Calculated properties

We ran rev-vdW-DF2 with HSE06 band edges on B_C in 4H-SiC (2a site, 4-fold coordinated by Si, average neighbour distance 1.89 Å, with elemental reservoirs) (remark: not checked against measurements) and found that its formation energy with Fermi level in mid gap is 1.66 eV and its most stable charge with Fermi level in mid gap is -1 e.
When Si_Ge in α-Ge (atoms exchanged with reservoirs of the pure elements) is calculated with r2SCAN with HSE06 band edges (remark: an unsure finite-size correction; not checked against measurements), the formation energy with Fermi level in mid gap is 0.04 eV and the most stable charge with Fermi level in mid gap is 0.00 e.
We ran rev-vdW-DF2 with HSE06 band edges on Co on Al's site in α-AlF3 [R-3c] (with the pure elements as reservoirs) (remark: not checked against measurements) and found that its formation energy with Fermi level in mid gap is 7.76 eV and its most stable charge with Fermi level in mid gap is 0.00 e.
We ran HSE06 on Nb on B's site in h-BN [P63/mmc] (with the pure elements as reservoirs) (remark: a hybrid suits this metal reservoir poorly; not checked against measurements) and found that its formation energy with Fermi level in mid gap is 5.76 eV, its most stable charge with Fermi level in mid gap is 1 e, its formation energy with Fermi level at valence band top (charge +2) is 1.58 eV, its formation energy with Fermi level at valence band top (charge +1) is 3.00 eV, its formation energy with Fermi level at valence band top (charge 0) is 5.80 eV and its formation energy with Fermi level at valence band top (charge -1) is 10.27 eV.
When Cr_Hf in HfZrO4 [Cmmm, no. 65] (atoms exchanged with reservoirs of the pure elements) is calculated with rev-vdW-DF2 with HSE06 band edges (remark: not checked against measurements), the formation energy with Fermi level in mid gap is 5.09 eV and the most stable charge with Fermi level in mid gap is -1 e.
When F_i in polar orthorhombic HfO2 [Pca2_1, no. 29] (atoms exchanged with reservoirs of the pure elements) is calculated with rev-vdW-DF2 with HSE06 band edges (remark: a lower state may be missing; not checked against measurements), the formation energy with Fermi level in mid gap is -1.60 eV and the most stable charge with Fermi level in mid gap is -1 e.
We ran r2SCAN with HSE06 band edges on Ti_In in ZnInGaO4 [R3m, no. 160] (atoms exchanged with reservoirs of the pure elements) (remark: not checked against measurements) and found that its formation energy with Fermi level in mid gap is -4.61 eV and its most stable charge with Fermi level in mid gap is 1 e.
We ran HSE06 on Si_Te in trigonal Te (atoms exchanged with reservoirs of the pure elements) (remark: an unsure finite-size correction; not checked against measurements) and found that its formation energy with Fermi level in mid gap is 0.86 eV, its most stable charge with Fermi level in mid gap is -2 e and its formation energy with Fermi level at valence band top (charge -2) is 1.58 eV.
When Cu_Ti in tetragonal perovskite BaTiO3 (atoms exchanged with reservoirs of the pure elements) is calculated with r2SCAN with HSE06 band edges (remark: the perfect host is probably unstable at 0 K; not checked against measurements), the formation energy with Fermi level in mid gap is 8.72 eV and the most stable charge with Fermi level in mid gap is -2 e.
When Ge on Se's site in monoclinic As2Se3 [P21/c] (on the 4e site with 2 As neighbours at a mean 2.43 Å, with the pure elements as reservoirs) is calculated with HSE06 (remark: not checked against measurements), the formation energy with Fermi level in mid gap is 1.57 eV, the most stable charge with Fermi level in mid gap is 0.00 e, the formation energy with Fermi level at valence band top (charge +2) is 0.55 eV, the formation energy with Fermi level at valence band top (charge 0) is 1.57 eV, the formation energy with Fermi level at valence band top (charge -1) is 2.85 eV and the formation energy with Fermi level at valence band top (charge -2) is 4.36 eV.
When Zr_Mg in MgO [Fm-3m, no. 225] (atoms exchanged with reservoirs of the pure elements) is calculated with rev-vdW-DF2 with HSE06 band edges (remark: not checked against measurements), the formation energy with Fermi level in mid gap is -0.11 eV and the most stable charge with Fermi level in mid gap is 2 e.
When Gd_Y in C-type Y2O3 (substitutional on Wyckoff site 24d with 6 oxygen atoms around it at a mean 2.28 Å, each species in equilibrium with its pure element) is calculated with rev-vdW-DF2 with HSE06 band edges (remark: the guest's 4f shell is frozen; not checked against measurements), the formation energy with Fermi level in mid gap is 0.40 eV and the most stable charge with Fermi level in mid gap is 0.00 e.
We ran rev-vdW-DF2 with HSE06 band edges on H_O in t-ZrO2 (atoms exchanged with reservoirs of the pure elements) (remark: not checked against measurements) and found that its formation energy with Fermi level in mid gap is 2.99 eV and its most stable charge with Fermi level in mid gap is 3 e.
When Ga on Si's site in zinc-blende GeSi [F-43m] (with the pure elements as reservoirs) is calculated with r2SCAN with HSE06 band edges (remark: not checked against measurements), the formation energy with Fermi level in mid gap is 0.01 eV and the most stable charge with Fermi level in mid gap is -1 e.
We ran r2SCAN+rVV10 with HSE06 band edges on Ta_Cd in greenockite (CdS) (atoms exchanged with reservoirs of the pure elements) (remark: not checked against measurements) and found that its formation energy with Fermi level in mid gap is 0.65 eV and its most stable charge with Fermi level in mid gap is 2 e.
When Cl_O in WO3 [P2_1/c, no. 14] (Wyckoff 4e, CN = 2 (W), ⟨d⟩ = 1.97 Å, μ = μ(pure element) for each species) is calculated with rev-vdW-DF2 with HSE06 band edges (remark: not converged with the cell's size; not checked against measurements), the formation energy with Fermi level in mid gap is 0.93 eV and the most stable charge with Fermi level in mid gap is 1 e.